Mn4Co3Rh [No. 139]
functional: r2SCAN
Mn-site Vzz: -0.04 ×10²¹ V/m²
Rh-site Vzz: 0.68 ×10²¹ V/m²
asymmetry parameter η of the Rh EFG tensor: 0.00

HgCdPBr [No. 51]
functional: r2SCAN+rVV10
Cd-site Vzz: -19.1 ×10²¹ V/m²
asymmetry parameter η of the Cd EFG tensor: 0.61
P-site Vzz: -2.20 ×10²¹ V/m²
asymmetry parameter η of the P EFG tensor: 0.84

BaAgTeSe3 [No. 11]
functional: r2SCAN+rVV10
Ag-site Vzz: 4.52 ×10²¹ V/m²
asymmetry parameter η of the Ag EFG tensor: 0.47
Ba-site Vzz: 7.18 ×10²¹ V/m²
asymmetry parameter η of the Ba EFG tensor: 0.41
Ba quadrupolar coupling constant CQ (absolute value): 41.0 MHz
maximum barium nuclear quadrupole resonance (NQR) frequency: 21.1 MHz

AcTeF [P63/mmc]
functional: r2SCAN+rVV10
Ac-site Vzz: 23.4 ×10²¹ V/m²
asymmetry parameter η of the Ac EFG tensor: 0.00
Te-site Vzz: 8.56 ×10²¹ V/m²
asymmetry parameter η of the Te EFG tensor: 0.00
F-site Vzz: -4.72 ×10²¹ V/m²
asymmetry parameter η of the F EFG tensor: 0.00

Hf4AgSi4 [C2/m]
functional: r2SCAN
Ag-site Vzz: -4.17 ×10²¹ V/m²
asymmetry parameter η of the Ag EFG tensor: 0.24

Mg3Ag2Al [No. 123]
functional: r2SCAN
Al-site Vzz: -0.43 ×10²¹ V/m²
asymmetry parameter η of the Al EFG tensor: 0.00
Al quadrupolar coupling constant CQ (absolute value): 1.53 MHz
maximum aluminum nuclear quadrupole resonance (NQR) frequency: 0.460 MHz

Sc4Pd7Ga6 [No. 229]
functional: r2SCAN
Sc-site Vzz: 5.21 ×10²¹ V/m²
asymmetry parameter η of the Sc EFG tensor: 0.00
Sc quadrupolar coupling constant CQ (absolute value): 27.7 MHz
maximum scandium nuclear quadrupole resonance (NQR) frequency: 5.94 MHz
Ga-site Vzz: 0.50 ×10²¹ V/m²
asymmetry parameter η of the Ga EFG tensor: 0.00

BaPbCr2O8 [No. 12]
functional: r2SCAN
Cr-site Vzz: 1.44 ×10²¹ V/m²
asymmetry parameter η of the Cr EFG tensor: 0.93
Cr quadrupolar coupling constant CQ (absolute value): 5.21 MHz
maximum chromium nuclear quadrupole resonance (NQR) frequency: 2.96 MHz